- CoAl(110)/wz-AlN(0001)/CoAl(110) stack in short circuit, 8 cation planes thick, CsCl-type CoAl strained to fit the film, abrupt single-domain model, polarized from bottom to top, with one N vacancy in the outermost layer at the top interface, one per 42 Å², neutral cell: LDA on r2SCAN+rVV10 geometries (remark: not checked against measurements; an energy is sensitive to spin; includes a slide or shear of the stack) ΔE_vac (ref. N₂, 0 K, uncorrected) 3.55 eV